| formula | space group | case | theory | shortest Mo–Mo distance [Å] | shortest Mo–Ti distance [Å] | shortest Mo–Si distance [Å] | shortest Ti–Ti distance [Å] | shortest Ti–Si distance [Å] | shortest Si–Si distance [Å] |
|---|---|---|---|---|---|---|---|---|---|
| TiSi2 | Fddd, orthorhombic | molybdenum atoms randomly occupying titanium lattice sites, Ti-site fraction 19%, overall site fraction 6.2/100 | PBEsol | 3.17 | 3.13 | 2.52 | 3.13 | 2.51 | 2.48 |